## C6H4S4 [P-1], at 1 GPa
r2SCAN+D3(BJ) results
maximum distance from C to its first-shell neighbors: 1.352 angstrom
change in cell volume: -6.655 %

## C5H6O2 [P21/c], at 1.5 GPa
r2SCAN+D3(BJ) results
maximum distance from C to its first-shell neighbors: 1.457 angstrom

## C18H10Cl2O2S2 [P-1], at 4.5 GPa
r2SCAN+D3(BJ) results
maximum distance from C to its first-shell neighbors: 1.481 angstrom
change in cell volume: -16.03 %

## orthorhombic copper(I) dicyanamide [Pnma, No. 62], external pressure of 12 GPa
r²SCAN results
maximum distance from C to its first-shell neighbors: 1.285 angstrom
change in cell volume: -27.41 %

## C8H22N2O20 [P-1], at 3 GPa
rVV10 results
maximum distance from C to its first-shell neighbors: 1.293 angstrom
change in cell volume: -12.45 %

## monoclinic C2N4O4Te3 [C2/c, No. 15], external pressure of 3 GPa
HSE06+D3 results
maximum distance from C to its first-shell neighbors: 1.420 angstrom
change in cell volume: -17.78 %

## monoclinic C8H6N2S6 [P2_1/c, No. 14], external pressure of 0.5 GPa
r2SCAN+D3(BJ) results
maximum distance from C to its first-shell neighbors: 1.447 angstrom
change in cell volume: -3.789 %

## monoclinic C6H6N2O4S [Cc, No. 9], external pressure of 1.5 GPa
HSE06+D3 results
maximum distance from C to its first-shell neighbors: 1.448 angstrom
change in cell volume: -7.172 %

## monoclinic C6H14N2 [P2_1/c, No. 14], biaxially strained by +0.75% in the (001) plane
HSE06+D3 results
maximum distance from C to its first-shell neighbors: 1.105 angstrom

## triclinic C4N5Se3 [P-1, No. 2], biaxially strained by -1% in the (001) plane
r2SCAN+D3(BJ) results
maximum distance from C to its first-shell neighbors: 1.464 angstrom
relative change in the (001) interplanar spacing: 0.513 %

## CS2 [Cmce]
HSE06+D3 results
maximum distance from C to its first-shell neighbors: 1.542 angstrom

## triclinic C3H5NTe2 [P-1, No. 2], external pressure of 1 GPa
HSE06+D3 results
maximum distance from C to its first-shell neighbors: 1.306 angstrom
change in cell volume: -10.80 %

## triclinic C5H6N2O4 [P-1, No. 2], external pressure of 6 GPa
HSE06+D3 results
maximum distance from C to its first-shell neighbors: 1.301 angstrom
change in cell volume: -19.23 %

## orthorhombic C26H18N4Ni [Cmc2_1, No. 36], external pressure of 1.5 GPa
r2SCAN+rVV10 results
maximum distance from C to its first-shell neighbors: 1.430 angstrom
change in cell volume: -7.382 %

## orthorhombic Si2CP4 [Aea2, No. 41]
HSE results
maximum distance from C to its first-shell neighbors: 1.626 angstrom

## triclinic C16H4F6P2Se2 [P-1, No. 2], external pressure of 6 GPa
HSE06+D3 results
maximum distance from C to its first-shell neighbors: 1.447 angstrom
change in cell volume: -21.05 %

## triclinic C16H10HgN4O2 [P-1, No. 2]
r2SCAN+D3(BJ) results
maximum distance from C to its first-shell neighbors: 1.459 angstrom

## Mg2C3 [Pnnm], at 6 GPa
HSE results
maximum distance from C to its first-shell neighbors: 1.314 angstrom
change in cell volume: -5.492 %

## monoclinic Hf2CN [C2/m, No. 12], external pressure of 3 GPa
r²SCAN results
maximum distance from C to its first-shell neighbors: 2.288 angstrom
change in cell volume: -1.080 %

## monoclinic C6FI2N3O6 [C2, No. 5], external pressure of 0.5 GPa
HSE06+D3 results
maximum distance from C to its first-shell neighbors: 1.474 angstrom
change in cell volume: -6.136 %

## C17H15NO4 [P1], -2% biaxial strain in the (001) plane
rVV10 results
remark: doubtful: the result may have an error that comes from the set-up or the analysis
maximum distance from C to its first-shell neighbors: 1.518 angstrom

## orthorhombic U4B3C5 [Pmm2, No. 25], uniaxial strain ∥ [100]: +1.2%
r²SCAN results
maximum distance from C to its first-shell neighbors: 1.577 angstrom
avg. transverse strain ε_T: -0.280 %

## monoclinic C6H9N3S2 [P2_1, No. 4], external pressure of 1.5 GPa
rVV10 results
maximum distance from C to its first-shell neighbors: 1.691 angstrom
change in cell volume: -12.92 %

## C26H26S2 [P-1], at 3 GPa
r2SCAN+D3(BJ) results
maximum distance from C to its first-shell neighbors: 1.493 angstrom
change in cell volume: -14.59 %

## orthorhombic C2N2Te3 [Pnma, No. 62], external pressure of 2 GPa
r2SCAN+rVV10 results
maximum distance from C to its first-shell neighbors: 1.164 angstrom
change in cell volume: -10.02 %

## triclinic Ti3HfCN2 [P1, No. 1], uniaxial strain ∥ [100]: -2.4%
r²SCAN results
maximum distance from C to its first-shell neighbors: 2.218 angstrom
avg. transverse strain ε_T: 0.601 %

## triclinic C10H8Br2F2Sb2Pt [P-1, No. 2]
HSE06+D3 results
maximum distance from C to its first-shell neighbors: 1.398 angstrom

## triclinic C18H12N4 [P-1, No. 2], external pressure of 1 GPa
r2SCAN+D3(BJ) results
maximum distance from C to its first-shell neighbors: 1.438 angstrom
change in cell volume: -7.059 %

## orthorhombic Sn5C4O [Immm, No. 71], biaxially strained by +1.5% in the (001) plane
r²SCAN results
maximum distance from C to its first-shell neighbors: 2.512 angstrom
relative change in the (001) interplanar spacing: -0.821 %

## monoclinic C2H6Br2SSe [P2_1/c, No. 14], external pressure of 0.5 GPa
r2SCAN+D3(BJ) results
maximum distance from C to its first-shell neighbors: 1.090 angstrom
change in cell volume: -3.953 %

## monoclinic C18H8N4O2 [C2/m, No. 12], external pressure of 2 GPa
HSE06+D3 results
maximum distance from C to its first-shell neighbors: 1.475 angstrom
change in cell volume: -9.129 %

## monoclinic C14H10N2 [P2_1/c, No. 14], external pressure of 0.5 GPa
r2SCAN+D3(BJ) results
maximum distance from C to its first-shell neighbors: 1.435 angstrom
change in cell volume: -3.287 %